Simulation summary

Within PBEsol, monoclinic ordered Ag5PS4I0.5Cl1.5 [Cm] is found to have a D_calc of 5.354 g/cm^3, a mean nearest-neighbour (NN) spacing of 2.336 Å, an a-axis lattice constant of 12.70 Å, a lattice parameter b of 14.67 Å, a lattice constant c of 6.215 Å and a lattice angle β of the conventional cell of 119.2 °.
Within PBE, orthorhombic ordered Ga0.5Al0.5N [Pmn21] is found to have a D_calc of 4.627 g/cm^3, a mean nearest-neighbour (NN) spacing of 1.915 Å, an a-axis lattice constant of 3.172 Å, a lattice parameter b of 5.495 Å, a lattice constant c of 5.136 Å and an avg. distance from Ga to its 4 NNs of 1.965 Å.
Within PBE, Ta3Se2S2 [Cm] is found to have a D_calc of 9.716 g/cm^3, a mean nearest-neighbour (NN) spacing of 2.520 Å, an a-axis lattice constant of 13.88 Å, a lattice parameter b of 3.307 Å, a lattice constant c of 6.229 Å and a lattice angle β of the conventional cell of 113.9 °.
monoclinic AlGa2B3P6 [Cm] was studied in PBE, where its D_calc equals 3.300 g/cm^3, its mean nearest-neighbour (NN) spacing equals 2.085 Å, its a-axis lattice constant equals 6.135 Å, its lattice parameter b equals 10.63 Å, its lattice constant c equals 6.281 Å and its lattice angle β of the conventional cell equals 109.0 °.
orthorhombic Hf2GeN4 [Imma] was studied in r2SCAN, where its D_calc equals 9.453 g/cm^3, its mean nearest-neighbour (NN) spacing equals 2.037 Å, its a-axis lattice constant equals 6.051 Å, its lattice parameter b equals 6.326 Å, its lattice constant c equals 8.914 Å and its avg. distance from Ge to its 4 NNs equals 2.041 Å.
rhombohedral ordered SnS1.25Te0.75 [R3m] was studied in r2SCAN, where its D_calc equals 5.050 g/cm^3, its mean nearest-neighbour (NN) spacing equals 2.679 Å, its a-axis lattice constant equals 7.744 Å, its lattice constant c equals 19.34 Å and its avg. distance from Te to its 3 NNs equals 2.922 Å.
Within PBEsol, tetragonal ordered Al0.75Ga0.25Te [I422] is found to have a D_calc of 5.193 g/cm^3, a mean nearest-neighbour (NN) spacing of 2.807 Å, an a-axis lattice constant of 8.015 Å, a lattice constant c of 6.582 Å and an avg. distance from Al to its 4 NNs of 2.873 Å.
Within PBEsol, orthorhombic MgBe2B2O6 [Pnnm] is found to have a D_calc of 3.181 g/cm^3, a mean nearest-neighbour (NN) spacing of 1.513 Å, an a-axis lattice constant of 4.348 Å, a lattice parameter b of 5.111 Å, a lattice constant c of 7.513 Å and an avg. distance from Mg to its 6 NNs of 2.064 Å.
monoclinic ordered Sc0.6Al0.4N [C2/m] was studied in PBEsol, where its D_calc equals 4.267 g/cm^3, its mean nearest-neighbour (NN) spacing equals 2.113 Å, its a-axis lattice constant equals 10.07 Å, its lattice parameter b equals 3.046 Å, its lattice constant c equals 7.486 Å and its lattice angle β of the conventional cell equals 118.7 °.
Within PBEsol, trigonal ordered K1.5Na0.5SeO3 [P-3] is found to have a D_calc of 3.185 g/cm^3, a mean nearest-neighbour (NN) spacing of 2.035 Å, an a-axis lattice constant of 5.970 Å, a lattice constant c of 6.659 Å and an avg. distance from Se to its 3 NNs of 1.715 Å.
InGa2AlAs4 [Cm] was studied in PBE, where its D_calc equals 4.818 g/cm^3, its mean nearest-neighbour (NN) spacing equals 2.499 Å, its a-axis lattice constant equals 13.72 Å, its lattice parameter b equals 4.137 Å, its lattice constant c equals 7.163 Å and its lattice angle β of the conventional cell equals 100.0 °.
monoclinic ordered AgPTe2.5S0.5 [C2] was studied in PBE, where its D_calc equals 5.408 g/cm^3, its mean nearest-neighbour (NN) spacing equals 2.504 Å, its a-axis lattice constant equals 12.06 Å, its lattice parameter b equals 7.835 Å, its lattice constant c equals 7.489 Å and its lattice angle β of the conventional cell equals 124.7 °.
In9Al2GaN12 [P31m] was studied in PBEsol, where its D_calc equals 6.447 g/cm^3, its mean nearest-neighbour (NN) spacing equals 2.052 Å, its a-axis lattice constant equals 5.936 Å, its lattice constant c equals 11.18 Å, its avg. distance from Al to its 4 NNs equals 1.985 Å and its avg. distance from Ga to its 4 NNs equals 2.055 Å.
Within PBE, InGaAl2As2Sb2 [Fmm2] is found to have a D_calc of 4.659 g/cm^3, a mean nearest-neighbour (NN) spacing of 2.583 Å, an a-axis lattice constant of 8.593 Å, a lattice parameter b of 8.637 Å, a lattice constant c of 12.14 Å and an avg. distance from Ga to its 4 NNs of 2.590 Å.
monoclinic SnPb2CGe2 [C2] was studied in PBEsol, where its D_calc equals 7.429 g/cm^3, its mean nearest-neighbour (NN) spacing equals 2.498 Å, its avg. distance from Sn to its 4 NNs equals 2.460 Å and its avg. distance from Pb to its 4 NNs equals 2.622 Å.
Cs3RbIrCuC4 [P3m1] was studied in PBEsol, where its D_calc equals 4.785 g/cm^3, its mean nearest-neighbour (NN) spacing equals 2.199 Å, its a-axis lattice constant equals 5.586 Å, its lattice constant c equals 10.12 Å, its avg. distance from Rb to its 12 NNs equals 3.605 Å and its avg. distance from Cs to its 12 NNs equals 3.580 Å.